Simulation summary

[r²SCAN] trigonal Li7In2 [P-3m1]: imaginary dielectric function ε2 (interband only) at 0.5 eV = 44, imaginary dielectric function ε2 (interband only) at 0.75 eV = 22, imaginary dielectric function ε2 (interband only) at 1 eV = 23, imaginary dielectric function ε2 (interband only) at 1.25 eV = 17, imaginary dielectric function ε2 (interband only) at 1.5 eV = 8.7, imaginary dielectric function ε2 (interband only) at 2 eV = 3.4
[r²SCAN] tetragonal Ta6MoIr [I4/mmm]: imaginary dielectric function ε2 (interband only) at 0.5 eV = 43, imaginary dielectric function ε2 (interband only) at 0.75 eV = 35, imaginary dielectric function ε2 (interband only) at 1 eV = 34, imaginary dielectric function ε2 (interband only) at 1.25 eV = 36, imaginary dielectric function ε2 (interband only) at 1.5 eV = 31, imaginary dielectric function ε2 (interband only) at 2 eV = 22